Within GGA-PBEsol, Ni3Au3Sn2 [#38] is found to have a formation energy of -0.02 eV per atom.
Within GGA-PBEsol, W2MoO9 [Cmmm] (-2.25% biaxial strain in the (001) plane, other dimensions held) (remark: doubtful: the gap is so narrow that the bands may be inverted) is found to have a harmonic average of the effective mass of holes over crystal directions of 1.835 m₀.
Within GGA-PBEsol, a sheet of Ge2SSe3 is found to have a near-Fermi-level density of states (DOS, window half-width ≈ 0.2 eV) of 0.188 states/eV per atom.
β-Sn [#141] was studied in GGA-PBEsol, where its bulk modulus B equals 57 GPa. Experiment gives it a bulk modulus of 54.2 GPa (isothermal).